[r²SCAN] fcc Pd, -1.5% (111) biaxial strain: phonon contribution to the basal-plane electrical resistivity at 300 K = 8.195 μΩ cm, c-axis electron-phonon resistivity at 300 K = 9.214 μΩ cm, total EPC strength λ = 0.378, electronic mean free path ℓ at 300 K = 8.262 nm [measured: unstrained Pd (Fm-3m): resistivity = 10.8 μΩ cm (bulk value), resistivity = 10.7 μΩ cm (291 K, conductivity)]
[MS-PBEl] Sn₃Ag₂Ba (space group P6/mmm): average DOS within approximately ±0.2 eV of the Fermi level = 0.423 states/eV per atom
[r²SCAN] Sc2In2YN5 (space group C2/m): density ρ = 6.337 g/cm3, average nearest-neighbor distance = 2.271 Å, lattice parameter a = 10.76 Å, lattice constant b = 3.301 Å, cell length c = 8.064 Å, angle β between the conventional lattice vectors a and c = 118.9 deg
[HSE] Sr5BaO6 (space group C2/m): calculated band gap = 4.4 eV
[GGA-PBEsol] BiAg₅Ba₂Se₂S₄ (space group C2/m): enthalpy of formation = -0.7 eV atom⁻¹
[GGA-PBEsol] Zn₂HgCaTe₄ (space group I4̄): harmonic mean of the directional hole effective masses = 0.277 mₑ, VRH shear modulus G = 9.42 GPa, E_Hill = 26.21 GPa, elastic constant C11 = 51.73 GPa, elastic constant C12 = 37.10 GPa
[r²SCAN] In₄NSb₃ (space group Cm): mean Sb-site bond distance (CN = 4) = 2.824 Å
[PET-OMat-S (machine-learned potential)] CoNbTi₄ (space group P4/mmm): volume = 16 Å3/atom
[r²SCAN] Al2CS (space group P-4m2): calculated band gap = 0.8 eV
[LDA] TiW₄Ta₂ (space group R3̄m) (remark: doubtful: it includes the strain energy of another functional's geometry): enthalpy of formation = 0.0 eV atom⁻¹
[BEEF-vdW] Ba₉Te₂Se (space group C2/m): enthalpy of formation = -0.8 eV atom⁻¹
[Stillinger-Weber (force field)] Hg3Se2Te (space group Pmm2) (remark: without LO-TO splitting): highest Γ-point phonon frequency = 212 cm^-1
[r2SCAN+rVV10] NiLaGe (space group I4₁md): calculated band gap = 0.0 eV
[rVV10] SnAl₂I₆ (space group R3): enthalpy of formation = -0.9 eV atom⁻¹
[r²SCAN] Na2MgSiSe4 (space group I-42m): density ρ = 3.678 g/cm3, average nearest-neighbor distance = 2.543 Å, lattice parameter a = 7.567 Å, cell length c = 6.533 Å, mean Mg-site bond distance (CN = 4) = 2.606 Å
[HSE] anatase TiO₂, -0.8% uniaxial deformation along [001]: calculated minimum direct band gap = 4.006 eV, energy relative to the unstrained structure = 0.328 meV per atom, uniaxial tensile stress (negative in compression) = -1.079 GPa [measured: unstrained TiO2 (anatase, I41/amd): smallest direct gap = 3.5 eV]
[GGA-PBEsol] wurtzite GaN, +2% (101̄0) biaxial strain: energy relative to the unstrained structure = 10.67 meV per atom, average in-plane stress (tensile positive) = 7.322 GPa
[GGA-PBEsol] LaYNb2O8 (space group I-4): enthalpy of formation = -3.2 eV atom⁻¹
[r²SCAN] Ga₄N₃As (space group P3m1), -3% uniaxial deformation along [11̄00]: lowest optical phonon frequency at Γ (imaginary shown as negative) = 54.44 cm^-1
[GAM] Sn₂PbZnP₃Sb (space group P1), +1% (100) biaxial strain (remark: doubtful: the gap is so narrow that the bands may be crossed or inverted): calculated minimum direct band gap = 0.826 eV
[GGA-PBEsol] SrBi2SnO6 (space group R3), at 4 GPa: lowest optical phonon frequency at Γ (imaginary shown as negative) = 89.84 cm^-1, mean clamped-ion dielectric constant = 5.769, polarization-averaged long-wavelength refractive index = 2.402, optical anisotropy Δn (ne − no) = -0.102
[r²SCAN] HfYN₂ (space group R3̄m): lowest optical phonon frequency at Γ (imaginary shown as negative) = 138.2 cm^-1
[GGA-PBEsol] Ca4ZnCuO6 (space group C2/m) (remark: doubtful): harmonic mean of the directional hole effective masses = 1.970 mₑ
[HISS] Ti₂Zr₂GeSi (space group P4mm), +2% (001) biaxial strain: average DOS within approximately ±0.2 eV of the Fermi level = 0.545 states/eV per atom, energy relative to the unstrained structure = 10.60 meV per atom, average in-plane stress (tensile positive) = 5.204 GPa
[vdW-DF-C09] Cd₃MgSeTe₃ (space group R3m): volume = 33 Å3/atom
[HSE] Ga₃Ti₄Si₅ (space group Cm): volume = 15 Å3/atom
[r²SCAN] Ca₃S₂Te (space group P3̄m1): volume = 26 Å3/atom
[HSE] ordered CdS₀.₇₅Te₀.₂₅ (space group Cm): d_min(S–first shell) = 2.543 Å, longest S–neighbour distance in the first coordination sphere = 2.609 Å
[LC-ωPBE] Sc4SeS3Cl4 (space group Fmm2): calculated band gap = 7.7 eV
[PET-MAD-S 1.6 (machine-learned potential)] Al₃GaP₂Sb₂ (space group R3m), +2.4% [112̄0]/[11̄00] shear strain: lowest optical phonon frequency at Γ (imaginary shown as negative) = 44.79 cm^-1
[GFN1-xTB (tight binding)] Bi₂MgTe₄ (space group R3̄m): lowest optical phonon frequency at Γ (imaginary shown as negative) = 27.20 cm^-1
[r²SCAN] Pb₄SSe₂Te (space group R3m): volume = 30 Å3/atom